Computed values

model structure 4 for the SiO2-on-Si(001) system, O dangling bond (backed by one Si) (charge -1; 3.1 Å into the amorphous SiO2 from the interface; nearest its centre are O at 0.0 Å, Si at 1.6 Å and Si at 1.8 Å) in a stack | PBEsol on HSE06 geometries (remark: atoms' shifts narrowly missed their lab check; one small model of the interface) | initial-state Si 2p binding energy shift due to the defect, for a single atom 3.6 Å from the defect centre: -0.87 eV | initial-state O 1s binding energy shift due to the defect, for a single atom 3.6 Å from the defect centre: -0.55 eV | initial-state O 1s binding energy shift due to the defect, for a single atom 3.8 Å from the defect centre: -0.83 eV | initial-state O 1s binding energy shift due to the defect, for a single atom 3.9 Å from the defect centre: -0.46 eV